crystal; space group; system; theory; remark; result
TiSi; #62; potassium diffusion by exchange with a vacancy, on the Si site, paired with a V_Si, axes b < c < a, rich limits from the pure elements or spontaneous vacancy formation, competing phases ignored; RPBE on r2SCAN geometries; "the same calculation in r2SCAN missed its lab check; an upper bound; diffusion in real samples may be far faster"; "activation energy for diffusion including vacancy formation in the titanium-rich limit 1.71 eV; activation energy for diffusion including vacancy formation in the silicon-rich limit 3.19 eV"
RhAl; #221; tin diffusion by exchange with a vacancy, solute Sn substituted for Rh plus an Rh vacancy as the starting pair, whose minimum-energy configuration has Sn on the Al site, rich conditions bounded by the pure elements or by vacancies forming spontaneously, ignoring competing phases; optB86b-vdW on r2SCAN geometries; "the same calculation in r2SCAN missed its lab check; may not be converged with the cell's size; an upper bound; diffusion in real samples may be far faster"; "activation energy for diffusion including vacancy formation in the rhodium-rich limit 4.60 eV; activation energy for diffusion including vacancy formation in the aluminum-rich limit 2.87 eV"